Simulation summary

## interstitial H near the interface of SiO2 on the polar faces of 4H-SiC (model 3), 5.0 Å into the 4H-SiC from interface 1, the Si face, (0001), of 4H-SiC against SiO2, bonded to 1 C + 1 Si at charge +1, bonded to 4 Si at charge -1
r2SCAN results
remark: one site in one model; shallow levels aren't counted; its depth differs with its charge
equilibrium defect charge at E_F − E_V = 0, referenced to the 4H-SiC valence band: 1 e
most stable charge state when E_F lies at the CBM of 4H-SiC: -1 e